Computed values

Formula, Case, Functional, Bader charge of the reacting Si atom at the transition state [e], Bader charge of the reacting C atom at the transition state [e], Bader charge of the reacting H atom at the transition state [e], Bader charge of the reacting N atom at the transition state [e]
α-cristobalite SiO2(101) terminated by 4.9 non-geminal single silanol groups per nm², "reaction O-SiH(NMe2)2* → O-SiH(NMeCH2)* + HNMe2 (hydrogen transfer between ligands; following O-H* + SiH(NMe2)3 → O-SiH(NMe2)2* + HNMe2; the grafted Si is bonded to one O of the surface), lateral cell area of 1.63 nm²", r²SCAN+rVV10, 3.12, -0.15, 0.43, -1.41